formula, symmetry, theory, lowest zone-center optical phonon frequency (negative if imaginary) [cm-1]
AgCu₄Y, F4̄3m, GAM, 114.1